Formula & Space group & System & Functional & Remark & Result \\
\hline
Br2H4Pb3 & P-3m1 & - & PBEsol & without LO-TO splitting & highest Γ-point phonon frequency 781 1/cm \\
P5TiY4 & I4/m & - & OFR2 & - & electronic density of states near the Fermi level (within about 0.2 eV) 0.279 states/eV per atom \\
Br5FeRb2 & I4mm & - & PBEsol & not the ground state; doubtful: the gap is so narrow that the bands may be inverted & hole effective mass (harmonic mean over directions) 2.288 m_0 \\
MoSe4Te2V2 & P3m1 & on the lattice of Ta2MoSe4Te2 & rVV10 & - & total magnetic moment per atom 0.22 μB/atom \\